When the boron 1s core state in tetragonal V3B2 (No. 127) (reference: ZrB2, in space group 191) is calculated with r2SCAN, the XPS binding energy referenced to EF is 186.63 eV, the core-level binding energy shift is -1.27 eV, the initial-state contribution to the binding energy shift is -1.02 eV and the final-state part of the XPS binding energy shift is -0.25 eV.
When triclinic FeSi4P4 (No. 1) is calculated with r2SCAN (remark: signs depend on the cell's orientation), the e31 is 0.04 C/m2, the e32 is 0.02 C/m2, the e33 is 0.10 C/m2, the e34 is 0.10 C/m2, the e35 is -0.08 C/m2 and the e36 is 0.03 C/m2.